At the r2SCAN+rVV10 level, a free-standing (-111) film of 5 cation layers cut from monoclinic (P21/c) HfO2 (with 1 HCl taken up on each face per 44 Å² cell) (remark: not checked against measurements) shows a mean bond length of Cl bound to 1 cation (at the surface) of 2.57 Å, a mean Bader charge of Cl bound to 1 cation (at the surface) of -0.73 e, a mean bond length of O bound to 3 cations (at the surface) of 2.11 Å, a mean Bader charge of O bound to 3 cations (at the surface) of -1.31 e, a mean bond length of O bound to 4 cations (at the surface) of 2.17 Å and a mean Bader charge of O bound to 4 cations (at the surface) of -1.34 e.

At the r2SCAN+rVV10 level, a freestanding (100)-oriented tetragonal ZrO2 (P42/nmc) thin film with a thickness of 8 cation layers (each surface loses 1 O per 37 Å² cell and gains 2 Cl per O lost, hkl referred to a 3.6 × 3.6 × 5.2 Å cell) (remark: not checked against measurements) shows a mean bond length of Cl bound to 1 cation (at the surface) of 2.38 Å, a mean Bader charge of Cl bound to 1 cation (at the surface) of -0.63 e, a mean bond length of Cl bound to 2 cations (at the surface) of 2.75 Å, a mean Bader charge of Cl bound to 2 cations (at the surface) of -0.71 e, a mean bond length of O bound to 3 cations (at the surface) of 2.09 Å and a mean Bader charge of O bound to 3 cations (at the surface) of -1.29 e.

According to r2SCAN+rVV10, a free-standing Hf0.5Zr0.5O2 slab (parent phase: monoclinic P21/c, orientation: (111), cation layers: 5) (layered Hf/Zr ordering, 3 adsorbed HCl per face, 49 Å² surface cell) (remark: not checked against measurements; sensitive to the arrangement of H) has a mean bond length of Cl bound to 1 cation (at the face with the higher vacuum level) of 2.47 Å, a mean Bader charge of Cl bound to 1 cation (at the face with the higher vacuum level) of -0.66 e, a mean bond length of O bound to 3 cations (at the face with the higher vacuum level) of 2.09 Å, a mean Bader charge of O bound to 3 cations (at the face with the higher vacuum level) of -1.30 e, a mean bond length of O bound to 4 cations (at the face with the higher vacuum level) of 2.20 Å and a mean Bader charge of O bound to 4 cations (at the face with the higher vacuum level) of -1.35 e.